Simulation summary

At the SCAN+rVV10 level, In4GaP4Bi (space group R3m) (-3% biaxial strain in the (0001) plane, other dimensions held) shows a density of electronic states g(E) within roughly 0.2 eV on either side of the Fermi level of 0.152 states/eV per atom.
According to DFT-HSE06, TaZrAl4 (space group F-43m) has a density of electronic states g(E) within roughly 0.2 eV on either side of the Fermi level of 0.311 states/eV per atom.